| crystal | space group | system | method | magnitude of the slip vector [Å] |
|---|---|---|---|---|
| Cd | P6_3/mmc | slip by 1/3[1-100] on the (0001) plane | DFT-r2SCAN | 1.710 |
| TaAl3 | I4/mmm | shear displacement by [010] across the (001) plane, d = 2.13 Å between the atomic planes on either side of the cut | DFT-r2SCAN | 3.835 |